Task: estimate the CCSD(T)//PBE0-D3(BJ) result for the gas-phase reaction WCl4(NH2)2 → WCl3(NH2)2 + Cl.
Answer: bond dissociation enthalpy at 298 K 210.5 kJ/mol

Q: What does ωB97M-V//PBE0-D3(BJ) give for the gas-phase reaction Rh(thd)(CO)2 → Rh(CO)2 + thd (thd: 2,2,6,6-tetramethyl-3,5-heptanedionato) (remark: not checked against measurements)?
A: The bond dissociation enthalpy at 298 K is 411.5 kJ/mol, the Gibbs energy of reaction at 298 K and 1 bar is 339 kJ/mol, the Gibbs energy of reaction at 500 K and 1 bar is 288 kJ/mol and the Gibbs energy of reaction at 700 K and 1 bar is 238 kJ/mol.

Task: estimate the ωB97M-V//PBE0-D3(BJ) result for the gas-phase reaction Ni(mmp)2 → Ni(mmp) + mmp (mmp: 1-methoxy-2-methyl-2-propoxo) (remark: not checked against measurements).
Answer: bond dissociation enthalpy at 298 K 415.6 kJ/mol, Gibbs energy of reaction at 298 K and 1 bar 352 kJ/mol, Gibbs energy of reaction at 500 K and 1 bar 306 kJ/mol and Gibbs energy of reaction at 700 K and 1 bar 261 kJ/mol

Task: estimate the ωB97M-V//PBE0-D3(BJ) result for the gas-phase reaction AlEt3(thf) → AlEt3 + THF (thf: tetrahydrofuran) (remark: this method missed its lab check).
Answer: bond dissociation enthalpy at 298 K 99.1 kJ/mol, Gibbs energy of reaction at 298 K and 1 bar 47 kJ/mol, Gibbs energy of reaction at 500 K and 1 bar 11 kJ/mol and Gibbs energy of reaction at 700 K and 1 bar -24 kJ/mol

Task: estimate the PBE0-D3(BJ) result for the gas-phase reaction Zr(OMe)4(NHMe2) → Zr(OMe)4 + HNMe2 (remark: not checked against measurements).
Answer: bond dissociation enthalpy at 298 K 63.9 kJ/mol and reaction entropy at 298 K and 1 bar 146 J/(mol K)

Q: What does r2SCAN-D4//PBE0-D3(BJ) give for the gas-phase reaction ScCl3(PH3) → ScCl3 + PH3 (remark: not checked against measurements)?
A: The bond dissociation enthalpy at 298 K is 88.9 kJ/mol.

Task: estimate the PBE0-D3(BJ) result for the gas-phase reaction HfEt(OMe)3 → Hf(OMe)3 + Et (remark: not checked against measurements).
Answer: bond dissociation enthalpy at 298 K 284.7 kJ/mol and reaction entropy at 298 K and 1 bar 211 J/(mol K)

Task: estimate the PBE0-D3(BJ) result for the gas-phase reaction BH3(CO) → BH3 + CO (remark: this method missed its lab check).
Answer: bond dissociation enthalpy at 298 K 145.2 kJ/mol and reaction entropy at 298 K and 1 bar 136 J/(mol K)

Q: What does PBE0-D3(BJ) give for the gas-phase reaction Ir(iPr-amd)(C2H4)2 → Ir(iPr-amd)(C2H4) + C2H4 (iPr-amd: N,N'-diisopropylacetamidinato) (remark: not checked against measurements)?
A: The bond dissociation enthalpy at 298 K is 204.8 kJ/mol and the reaction entropy at 298 K and 1 bar is 198 J/(mol K).

Task: estimate the r2SCAN-D4//PBE0-D3(BJ) result for the gas-phase reaction TaCl4(OMe) → TaCl3(OMe) + Cl.
Answer: bond dissociation enthalpy at 298 K 390.1 kJ/mol

Task: estimate the r2SCAN-D4//PBE0-D3(BJ) result for the gas-phase reaction SnMe3(OtBu) → SnMe3 + OtBu (remark: not checked against measurements).
Answer: bond dissociation enthalpy at 298 K 324.8 kJ/mol

Task: estimate the ωB97M(2)//PBE0-D3(BJ) result for the gas-phase reaction AlBr3 → AlBr2 + Br (remark: not checked against measurements).
Answer: bond dissociation enthalpy at 298 K 407.5 kJ/mol

Q: What does PBE0-D3(BJ) give for the gas-phase reaction W(vtms)(CO)5 → W(CO)5 + SiMe3(vinyl) (vtms: vinyltrimethylsilane) (remark: this method missed its lab check)?
A: The bond dissociation enthalpy at 298 K is 147.0 kJ/mol and the reaction entropy at 298 K and 1 bar is 190 J/(mol K).

Task: estimate the CCSD(T)//PBE0-D3(BJ) result for the gas-phase reaction ZnMe(OSiH3) → ZnMe + OSiH3 (remark: not checked against measurements).
Answer: bond dissociation enthalpy at 298 K 474.0 kJ/mol

Task: estimate the ωB97M(2)//PBE0-D3(BJ) result for the gas-phase reaction BCl2(NH2) → BCl(NH2) + Cl (remark: not checked against measurements).
Answer: bond dissociation enthalpy at 298 K 506.9 kJ/mol

Q: What does PBE0-D3(BJ) give for the gas-phase reaction Ta(O)Me3 → Ta(O)Me2 + Me?
A: The bond dissociation enthalpy at 298 K is 332.5 kJ/mol and the reaction entropy at 298 K and 1 bar is 154 J/(mol K).

Q: What does r2SCAN-D4//PBE0-D3(BJ) give for the gas-phase reaction NiF2 → NiF + F (remark: the program warned about an electronic state)?
A: The bond dissociation enthalpy at 298 K is 515.5 kJ/mol.

Task: estimate the ωB97M(2)//PBE0-D3(BJ) result for the gas-phase reaction IrBr2 → IrBr + Br (remark: not checked against measurements; spin-orbit coupling is treated only roughly).
Answer: bond dissociation enthalpy at 298 K 341.2 kJ/mol

Task: estimate the CCSD(T)//PBE0-D3(BJ) result for the gas-phase reaction TeH(NEt2) → TeH + NEt2 (remark: not checked against measurements; spin-orbit coupling is treated only roughly).
Answer: bond dissociation enthalpy at 298 K 169.0 kJ/mol

Task: estimate the r2SCAN-D4//PBE0-D3(BJ) result for the gas-phase reaction YCp2(OiPr) → YCp2 + OiPr (remark: not checked against measurements).
Answer: bond dissociation enthalpy at 298 K 466.8 kJ/mol

Q: What does PBE0-D3(BJ) give for the gas-phase reaction CuCl(N2) → CuCl + N2 (remark: this method missed its lab check)?
A: The bond dissociation enthalpy at 298 K is 107.4 kJ/mol and the reaction entropy at 298 K and 1 bar is 136 J/(mol K).

Task: estimate the ωB97M-V//PBE0-D3(BJ) result for the gas-phase reaction SeCl(OEt) → SeCl + OEt (remark: not checked against measurements).
Answer: bond dissociation enthalpy at 298 K 223.4 kJ/mol, Gibbs energy of reaction at 298 K and 1 bar 174 kJ/mol, Gibbs energy of reaction at 500 K and 1 bar 140 kJ/mol and Gibbs energy of reaction at 700 K and 1 bar 105 kJ/mol

Task: estimate the ωB97M-V//PBE0-D3(BJ) result for the gas-phase reaction ZnCl(OtBu) → ZnCl + OtBu (remark: not checked against measurements; unsure, as CCSD(T) disagrees).
Answer: bond dissociation enthalpy at 298 K 350.7 kJ/mol, Gibbs energy of reaction at 298 K and 1 bar 302 kJ/mol, Gibbs energy of reaction at 500 K and 1 bar 267 kJ/mol and Gibbs energy of reaction at 700 K and 1 bar 233 kJ/mol

Q: What does ωB97M(2)//PBE0-D3(BJ) give for the gas-phase reaction GeCl3(iPr-amd) → GeCl3 + iPr-amd (iPr-amd: N,N'-diisopropylacetamidinato) (remark: not checked against measurements)?
A: The bond dissociation enthalpy at 298 K is 335.5 kJ/mol.

Q: What does PBE0-D3(BJ) give for the gas-phase reaction AsH2(OH) → AsH2 + OH (remark: not checked against measurements)?
A: The bond dissociation enthalpy at 298 K is 313.0 kJ/mol and the reaction entropy at 298 K and 1 bar is 146 J/(mol K).

Q: What does ωB97M(2)//PBE0-D3(BJ) give for the gas-phase reaction TiF4(OMe2) → TiF4 + Me2O (remark: not checked against measurements)?
A: The bond dissociation enthalpy at 298 K is 63.7 kJ/mol.

Q: What does r2SCAN-D4//PBE0-D3(BJ) give for the gas-phase reaction GaMe2(OtBu) → GaMe2 + OtBu (remark: not checked against measurements)?
A: The bond dissociation enthalpy at 298 K is 380.4 kJ/mol.

Task: estimate the r2SCAN-D4//PBE0-D3(BJ) result for the gas-phase reaction HfCl3(OSiH3) → HfCl2(OSiH3) + Cl (remark: not checked against measurements).
Answer: bond dissociation enthalpy at 298 K 509.6 kJ/mol

Task: estimate the ωB97M-V//PBE0-D3(BJ) result for the gas-phase reaction TiCp2(NEtMe)2 → TiCp2(NEtMe) + NEtMe (remark: not checked against measurements).
Answer: bond dissociation enthalpy at 298 K 164.2 kJ/mol, Gibbs energy of reaction at 298 K and 1 bar 96 kJ/mol, Gibbs energy of reaction at 500 K and 1 bar 50 kJ/mol and Gibbs energy of reaction at 700 K and 1 bar 6 kJ/mol

Task: estimate the ωB97M-V//PBE0-D3(BJ) result for the gas-phase reaction Co(CO)2(NO)(SMe2) → Co(CO)(NO)(SMe2) + CO (remark: this method missed its lab check; the functionals disagree widely; spin-contaminated).
Answer: bond dissociation enthalpy at 298 K 107.3 kJ/mol, Gibbs energy of reaction at 298 K and 1 bar 60 kJ/mol, Gibbs energy of reaction at 500 K and 1 bar 27 kJ/mol and Gibbs energy of reaction at 700 K and 1 bar -5 kJ/mol

Task: estimate the r2SCAN-D4//PBE0-D3(BJ) result for the gas-phase reaction SiF3(NEtMe) → SiF2(NEtMe) + F.
Answer: bond dissociation enthalpy at 298 K 659.0 kJ/mol

Q: What does CCSD(T)//PBE0-D3(BJ) give for the gas-phase reaction SnCl2(NMe2)2 → SnCl2(NMe2) + NMe2 (remark: not checked against measurements)?
A: The bond dissociation enthalpy at 298 K is 227.2 kJ/mol.